Computed values

Ge₃Al₅ (Cmmm, #65)
functional: PET-OMAD-S (machine-learned potential)
bulk modulus: 71 GPa